DFT results

Calculations on InP (F-43m) with 6.25% of the P atoms replaced by Sb (1.2×10²¹ cm⁻³) (periodic dopant array, charge state q = 0, cell fixed to the undoped r2SCAN+rVV10 lattice, no SOC) with LAK on r²SCAN geometries (remark: not checked against measurements) yield a calculated band gap E_g of the undoped host of 1.598 eV and a calculated E_g between filled and empty bands (doped supercell, sampled k-points) of 1.517 eV.
Calculations on V-doped 2H-MoTe2 (P63/mmc) with 3.12% of Mo sites substituted (4.1×10²⁰ cm⁻³) (non-SOC calculation, bulk layered phase, ordered array of charge-neutral dopants, undoped lattice constants from r2SCAN+rVV10) with TASK on r²SCAN+rVV10 geometries (remark: not checked against measurements) yield a calculated band gap E_g of the undoped host of 1.085 eV.